At the r2SCAN+rVV10 level, the reaction O-H* + MoCl5 → O-MoCl4* + HCl at a full inhibitor layer of phenylphosphonic acid (bound by PhPO3H2 + OH* → PC6H6O3* + H2O; 3.6 per nm²) on amorphous Al2O3 with 7.2 OH per nm² (1.11 nm² cell) (remark: one patch of a glass that a learned potential made; the slab has a lower form) shows a d(H–Cl) of the reacting pair at the TS of 1.77 angstrom, a d(Mo–O) of the reacting pair at the TS of 2.75 angstrom, a d(O–H) of the reacting pair at the TS of 1.03 angstrom and a d(Mo–Cl) of the reacting pair at the TS of 3.20 angstrom. At the r2SCAN+rVV10 level, the reaction O-H* + HfCl4 → O-HfCl3* + HCl at a full inhibitor layer of bis(dimethylamino)dimethylsilane (bound by SiMe2(NMe2)2 + H* → SiC4H12N* + C2H7N; 2.0 per nm²), less one molecule per cell, on amorphous MoO₃ with an OH density of 4.1 nm⁻², as a model of native Mo oxide (1.46 nm² cell) (remark: an unconfirmed saddle; one patch of a glass that a learned potential made) shows a d(H–Cl) of the reacting pair at the TS of 1.47 angstrom, a d(Hf–O) of the reacting pair at the TS of 2.23 angstrom, a d(O–H) of the reacting pair at the TS of 1.32 angstrom and a d(Hf–Cl) of the reacting pair at the TS of 2.79 angstrom. At the r2SCAN+rVV10 level, the reaction O-H* + MoO2Cl2 → O-MoO2Cl* + HCl at a full inhibitor layer of aniline (bound by aniline + OH* → C6H6N* + H2O; 3.6 per nm²) on native cobalt oxide, modelled as wurtzite CoO(0001) with 5.7 bridging OH/nm² (1.40 nm² cell) shows a d(H–Cl) of the reacting pair at the TS of 1.37 angstrom, a shorter reacting Mo-O distance at the transition state of 1.85 angstrom, a longer of the two Mo-O distances involved in the reaction at the transition state of 2.24 angstrom, a d(O–H) of the reacting pair at the TS of 1.56 angstrom and a d(Mo–Cl) of the reacting pair at the TS of 2.97 angstrom. According to r2SCAN+rVV10, the reaction O-H* + HfCl4 → O-HfCl3* + HCl at a full inhibitor layer of (dimethylamino)trimethylsilane (bound by SiMe3(NMe2) + H* → SiC3H9* + C2H7N; 3.1 per nm²) on hydroxylated monoclinic HfO2(-111), with 2.3 terminal OH and 2.3 bridging OH per nm² (1.31 nm² cell) (remark: an unconfirmed saddle) has a d(H–Cl) of the reacting pair at the TS of 1.29 angstrom, a d(Hf–O) of the reacting pair at the TS of 1.92 angstrom, a d(O–H) of the reacting pair at the TS of 2.47 angstrom and a d(Hf–Cl) of the reacting pair at the TS of 3.31 angstrom. According to r2SCAN+rVV10, the reaction [C6H5O3P]H* + MoCl5 → [C6H5O3P]MoCl4* + HCl at a full inhibitor layer of phenylphosphonic acid (bound by PhPO3H2 → PC6H6O3* + ½ H2; 4.5 per nm²), less one molecule per cell, on bare TiN(100) (1.78 nm² cell) (remark: an unconfirmed saddle) has a d(H–Cl) of the reacting pair at the TS of 1.30 angstrom, a d(Mo–O) of the reacting pair at the TS of 2.11 angstrom, a d(O–H) of the reacting pair at the TS of 2.19 angstrom and a d(Mo–Cl) of the reacting pair at the TS of 2.72 angstrom.